Computed values

Crystal  Case  Method  Remark  Result
gaseous CoH2  name: cobalt dihydride  PBE0-D3(BJ)//ωB97X-D3(BJ)  not checked against measurements; lacks the spin-orbit correction  ionisation energy (vertical) 9.89 eV
gaseous SnMe3(OPh)  name: trimethyl(phenoxo)tin  B2GP-PLYP-D3(BJ)//ωB97X-D3(BJ)  not checked against measurements  ionisation energy (vertical) 7.80 eV; adiabatic ionization energy 7.41 eV; EA_ad 0.10 eV; anion VDE 1.93 eV
gaseous Hf(NMe2)2  name: bis(dimethylamido)hafnium  B2GP-PLYP-D3(BJ)//ωB97X-D3(BJ)  not checked against measurements  ionisation energy (vertical) 5.89 eV; adiabatic ionization energy 5.72 eV
gaseous Cu(OiPr)  name: isopropoxocopper  ωB97M-V//ωB97X-D3(BJ)  not checked against measurements  ionisation energy (vertical) 8.30 eV; adiabatic ionization energy 8.11 eV; vertical electron affinity (VEA) 0.91 eV; EA_ad 1.00 eV; anion VDE 1.10 eV